r2SCAN+rVV10 run on monoclinic Cs3 S8 Tl1 W2 (Pc) finished: bulk elastic modulus = 17 GPa
r2SCAN run on trigonal C8 Ta6 Zr3 (P-31m), (11-22) slab finished: molecular NH3 adsorption energy (DFT, r2SCAN) = -1.07 eV
r2SCAN run on monoclinic Cr7 Ge1 Hf1 N32 Zn23 (Cm), (001) slab, spin-restricted finished: surface energy γ = 1.06 J/m^2
r2SCAN run on cubic Co2 Cr3 O12 (P2_13) finished: bulk elastic modulus = 89 GPa
r2SCAN run on triclinic Hf2 O5 Tl2 (P-1) finished: V/N = 16.5 Å^3/atom
r2SCAN run on monoclinic Ge2 O6 Pt1 (P2_1/c) finished: theoretical density = 8.18 g/cm^3, ΔE vs. competing phases = -1 meV/atom, cohesive energy E_c = 4.81 eV/atom
r2SCAN+U+rVV10 run on α-Cu(NO3)2, (010) slab finished: ionization energy = 7.85 eV
r2SCAN run on BaZnAl4Si2 (R-3m) finished: V/N = 21.6 Å^3/atom
r2SCAN run on tetragonal Au2 Ba1 Se4 Sn1 (P-42_1c) finished: theoretical band gap = 1.94 eV
r2SCAN run on tetragonal As4 Mg1 Te1 Y4 (I4/mmm), H at an interstitial site (remark: in a cell of 20 atoms) finished: binding energy for single-H insertion = -0.90 eV, volume occupied by a single inserted H atom = 2.7 Å^3
HSE06 run on LiInTe2 (P-4m2) finished: theoretical minimum direct band gap = 1.69 eV [lab value: LiInTe2 (chalcopyrite, I-42d): band gap = 1.46 eV]
r2SCAN run on cubic Ag1 Ca3 Pd12 (Im-3m), (321) slab finished: surface energy γ = 1.34 J/m^2
HSEsol run on tetragonal Be7 Cu16 Ge8 Sn1 Te32 (P-4) finished: ΔE_f = -0.23 eV/atom
r2SCAN0 run on orthorhombic Mg8 O32 S7 U1 (Cmm2) finished: magnetic moment = 0.00 Bohr magnetons per atom
r2SCAN run on Be7HgPo6Te2 (C2) finished: ΔE_f = -0.18 eV/atom
HSE06 run on CaHf(BO3)2 (R-3) finished: theoretical band gap = 6.98 eV
r2SCAN+rVV10 run on rhombohedral ordered In0.75Ga0.25Te (R3m) finished: theoretical density = 5.58 g/cm^3, cohesive energy E_c = 3.04 eV/atom
derived from HSE06, and from the study of doping limits (r2SCAN, against HSE06's band edges) run on monoclinic Ag1 Al1 Cu1 In2 Li1 Mg4 S10 (P2_1) finished: doping-limit window width = 0.97 eV
r2SCAN+rVV10 run on orthorhombic Cd1 Cl3 Tl1 (Pnma) finished: theoretical density = 5.31 g/cm^3, ΔE vs. competing phases = 26 meV/atom, cohesive energy E_c = 2.88 eV/atom [lab value: Cd1 Cl3 Tl1 (phase not stated): density = 5.31 g/cm³]
r2SCAN run on K2Lu2HfO6 (C2/m) finished: V/N = 16.2 Å^3/atom
r2SCAN run on orthorhombic Ge5 Nb5 V1 (I222) finished: ΔE_f = -0.46 eV/atom
r2SCAN run on tetragonal Ca2 Mo1 O12 P2 Th1 (I4_1/amd) finished: V/N = 13.3 Å^3/atom
r2SCAN+U, at the ground state's structure run on monoclinic Ba1 Br6 Cs2 Sr1 (P2_1/c) finished: estimated depth of the Ce³⁺ 5d level below the conduction band edge = 1.84 eV
r2SCAN run on tetragonal Fe1 Ir2 Mg2 (P4/nmm) finished: ΔE_f = -0.27 eV/atom
r2SCAN+rVV10 run on orthorhombic Sc2 Sr1 Te4 (Pnma) finished: modulus of elasticity in shear = 26 GPa, Young's modulus of elasticity = 67 GPa
HSE06 run on triclinic La3 O24 Th1 W6 (P1) finished: theoretical E_gap with SO coupling = 1.36 eV, ΔE vs. competing phases = 29 meV/atom
r2SCAN+rVV10 run on trigonal Cd2 Cl2 S1 (P-3m1) finished: bulk elastic modulus = 33 GPa
r2SCAN+rVV10 run on Ba2Au2Bi (Immm) finished: ΔE_f = -0.87 eV/atom
HSE06 run on tetragonal As3 Na1 Si2 (P4_2/nmc) finished: theoretical minimum direct band gap = 1.25 eV, theoretical E_gap with SO coupling = 1.25 eV
r2SCAN+rVV10 run on Bi2MgTe4 (C2/m), (101) surface finished: ionization energy = 5.30 eV
r2SCAN run on monoclinic Cd1 Ga3 Ge1 Y2 (P2_1/m), (112) slab finished: WF = 4.07 eV
r2SCAN run on MnRh3Ga4 (I4/mmm) finished: maximum magnetic moment on an individual atom = 3.28 μB, magnetic polarization J = 0.00 T, spin polarization ratio at the Fermi energy (absolute value) = 0.00 %, ferromagnetic stabilization energy relative to the lowest competing magnetic order = -97 meV per magnetic atom